DFT results

BaCaAg2As2 in P-3m1
functional: r2SCAN0
calculated lowest direct bandgap: 1.423 eV

Ti3Al7 in C2/m
functional: DFT (r2SCAN)
volume per atom: 15.6 Å³ per atom

ScRhPtSn in I-4m2
functional: DFT (r2SCAN)
D(E) averaged from about 0.2 eV below to about 0.2 eV above EF: 0.352 states/eV per atom
average band velocity magnitude at EF: 3.296 10⁵ m/s

Fe2Co2Ga in R-3m
functional: hybrid DFT (HSE06)
D(E) averaged from about 0.2 eV below to about 0.2 eV above EF: 0.319 states/eV per atom
spin polarization near EF: -35.18 %
highest spin moment of any atom: 3.055 Bohr magnetons